DFT results

compound & space group & case & functional & surface energy [J/m²] \\
\hline
CoRhO$_{3}$(01$\bar{1}$2) slab & No. 148 & NM calculation & r2SCAN & 1.66 \\
CsIr$_{2}$Sb$_{2}$(001) slab & No. 139 & same facet, different termination & r2SCAN+rVV10 & 0.58 \\
ThIr(110) slab & No. 221 & - & PBE & 0.82 \\
delta-UO$_{3}$(100) slab & - & - & r2SCAN+rVV10 & 0.63 \\
ReOs & Pmma & (011) surface & r2SCAN & 3.40 \\
La2Ni2In & Cmmm & (010) surface, no spin & PBE & 0.89 \\
Mg$_{5}$Cu$_{3}$Sb$_{5}$(001) slab & No. 119 & - & r2SCAN & 0.44 \\
Ba$_{2}$Pd$_{2}$Al(100) slab & No. 43 & - & r2SCAN & 0.62 \\
CaPt & Pm-3m & (111) surface & r2SCAN+rVV10 & 1.14 \\
Ac$_{2}$PoO$_{2}$(001) slab & No. 139 & - & r2SCAN+rVV10 & 0.81 \\
delta-AuSn & P63/mmc & (10-12) surface & PBE & 0.56 \\
Ta5Si2Sb & I4/mcm & (110) surface & r2SCAN+rVV10 & 2.41 \\